crystal & case & theory & Pd–F distance [Å] & shortest central atom–ligand distance d(Pd–O) [Å] & longest Pd(center)–O(ligand) distance [Å] & θ$_{min}$(F–Pd–O) [deg] & widest F–Pd–O angle [deg] & O-Pd-O bond angle [deg] \\
\hline
gaseous PdF(acac)⁺ & doublet, cation of: (acetylacetonato)fluoropalladium & ωB97X-D3(BJ) & 1.835 & 2.007 & 2.021 & 92 & 176 & 92 \\